DFT results

compound	space group	system	functional	remark	energy of formation [eV]
Ru2NiB2	P4/mbm	neutral H interstitial, 40-atom cell, from the pure elements	HSE06	doubtful: it includes the strain energy of another functional's geometry	0.4